Simulation summary

With r2SCAN meta-GGA, we obtain for interstitial C in α-quartz SiO2 (P3221) (charge -2) (remark: such values missed their lab check) an O 1s binding energy shift relative to defect-free bulk in the initial-state approximation (single atom 0.7 Å from the defect centre) of -3.56 eV, an O 1s binding energy shift relative to defect-free bulk in the initial-state approximation (single atom 2.7 Å from the defect centre) of -2.44 eV, an initial-state O 1s BE shift vs. pristine bulk (one atom at 2.8 Å from the defect center, lower-valued of 2 distinct environments there) of -2.52 eV, an initial-state O 1s core-level binding energy shift relative to the pristine crystal for an atom 2.8 Å from the defect center (higher value of 2 inequivalent site types at that distance) of -1.95 eV, an initial-state O 1s BE shift vs. pristine bulk (one atom at 3.0 Å from the defect center, lower-valued of 2 distinct environments there) of -2.45 eV and an initial-state O 1s core-level binding energy shift relative to the pristine crystal for an atom 3.0 Å from the defect center (higher value of 2 inequivalent site types at that distance) of -2.12 eV.

With r2SCAN meta-GGA, we obtain for the N-S pair (NO–SO) in monoclinic HfO₂ (defect charge -1, O sites with CN = 3 (host O–Hf 2.04–2.14 Å) and CN = 4 (host O–Hf 2.14–2.25 Å)) (remark: such values missed their lab check) an initial-state ΔE_B(O 1s) w.r.t. perfect crystal (avg. of 2 atoms at r = 3.9 Å from defect center, higher-valued of 2 site types at this r) of -0.21 eV and an O 1s binding energy shift relative to defect-free bulk in the initial-state approximation (single atom 5.3 Å from the defect centre) of -0.29 eV.

With r2SCAN meta-GGA, we obtain for the Al-Al pair (AlGa–AlZn) in monoclinic InGaZnO₄ (No. 10) (row-ordered Ga/Zn, charge state +1) (remark: such values missed their lab check) an O 1s binding energy shift relative to defect-free bulk in the initial-state approximation (single atom 0.8 Å from the defect centre) of 0.18 eV, an initial-state O 1s BE shift vs. pristine bulk (one atom at 2.4 Å from the defect center, lower-valued of 2 distinct environments there) of 0.06 eV, an initial-state O 1s core-level binding energy shift relative to the pristine crystal for an atom 2.4 Å from the defect center (higher value of 2 inequivalent site types at that distance) of 0.37 eV, an initial-state O 1s BE shift vs. pristine bulk (one atom at 2.5 Å from the defect center, lower-valued of 2 distinct environments there) of 0.03 eV, an initial-state O 1s core-level binding energy shift relative to the pristine crystal for an atom 2.5 Å from the defect center (higher value of 2 inequivalent site types at that distance) of 0.36 eV and an O 1s binding energy shift relative to defect-free bulk in the initial-state approximation (single atom 2.6 Å from the defect centre) of 0.48 eV.

Calculations on the Mg-vacancy pair (MgAl–VO) in alpha-Al₂O₃ (No. 167) (q = +1) with r2SCAN meta-GGA (remark: such values missed their lab check) yield an initial-state O 1s core-level shift (ΔBE) from pristine bulk for one atom in the shell 2.9 Å from the defect center, ranked 2nd of the shell's 3 site classes by decreasing value of 0.64 eV, an O 1s binding energy shift from the defect-free crystal in the initial-state approximation, for one atom 2.9 Å from the defect centre (highest value of 3 site types at this distance) of 0.76 eV, an O 1s binding energy shift relative to defect-free bulk in the initial-state approximation (single atom 3.0 Å from the defect centre) of 0.61 eV, an O 1s binding energy shift relative to defect-free bulk in the initial-state approximation (single atom 3.3 Å from the defect centre) of 0.91 eV, an O 1s binding energy shift relative to defect-free bulk in the initial-state approximation (single atom 3.4 Å from the defect centre) of 0.90 eV and an O 1s binding energy shift relative to defect-free bulk in the initial-state approximation (single atom 4.5 Å from the defect centre) of 0.68 eV.